GGA-PBEsol run on orthorhombic Sc6Ru5Co [Immm], (001) facet, 13.4 Å film finished: work function = 4.20 eV
GGA-PBEsol run on VTe4 [P4/mcc], (100) surface, 12.7 Å film finished: work function = 4.67 eV
r²SCAN run on Na2LiCoH6, slab model of the (110) surface, about 7 Å thick, with Cl for the outermost H (remark: doubtful: the cell's symmetry or starting geometry may have kept it from a lower structure) finished: work function = 3.95 eV
HSE run on tetragonal Ag3Cu7 [P4mm], (110) facet, 5.8 Å film finished: work function = 4.39 eV
GGA-PBEsol run on tetragonal FePt4 [I4/m], (100) facet, 6.1 Å film finished: work function = 5.21 eV
HISS run on tetragonal CaPdCuGa2 [I-4m2], (100) facet, 4.2 Å film finished: work function = 3.81 eV
r²SCAN+D3(BJ) run on tetragonal Rb3O4F [I4/mmm], (100) facet, 6.1 Å film finished: work function = 3.79 eV
WC run on orthorhombic TiMo [Pmmn], (010) facet, 4.7 Å film finished: work function = 3.01 eV
r²SCAN+SOC run on tetragonal Hf4Ru5Sn [P4/mmm], (101) facet, 9.5 Å film finished: work function = 3.61 eV
HSEsol run on rhombohedral CaMgAu2 [R-3m], (11-20) facet, 9.3 Å film finished: work function = 3.73 eV
HSE run on tetragonal CaNiCN [P4/nmm], (100) facet, 5.1 Å film finished: work function = 2.89 eV
BEEF-vdW run on rhombohedral CaNiO3 [R-3c], (11-20) facet, 5.3 Å film finished: work function = 5.97 eV